DFT results

r2SCAN+D3(BJ) predicts that Bi2PoSe2 in R3m has an electron effective mass m* of 0.15 mₑ.

rVV10 predicts that the (11-20) surface of Rb2K2BeAs2 in R-3m (14.2 Å film) has a CBM depth below vacuum of 2.7 eV.